DFT results

compound, case, method, result
wurtzite AlN containing 16.7 at.% yttrium relative to total cations, "(0001) film biaxially strained by -1%, one Al40Y8N48 SQS, P reversal in 48 f.u., lowest path found, path unconstrained", r²SCAN+rVV10, transition-state cell volume normalized per cation site 22.80 Å3; axial ratio c/a of the saddle-point configuration 1.620; calculated E_g (at the transition state) 3.6 eV
wurtzite AlN containing 33.3 at.% lutetium relative to total cations, "cell and ions relaxed to zero stress, single Al32Lu16N48 SQS cell", r²SCAN+rVV10, unit-cell volume per cation site 24.26 Å3; c/a ratio 1.543; ū (cell-averaged internal parameter) 0.3924
"tetragonal (P42/nmc) ZrO2 co-doped with Y on 12.5% and Si on 6.25% of the cation sites, with compensating vacancies on 3.12% of the O sites", "cell and ions relaxed to zero stress, single Zr26Y4Si2O62 SQS cell", r²SCAN+rVV10, unit-cell volume per cation site 33.81 Å3
polar orthorhombic (Pca21) ZrO2 with Ga on 6.25% of the cation sites and F on 3.12% of the anion sites, "stress-free, one quasi-random Zr30Ga2O62F2 cell", r²SCAN+rVV10, "unit-cell volume per cation site 33.84 Å3; average anion off-centering along the polar direction, relative to the fluorite sites 0.253 Å"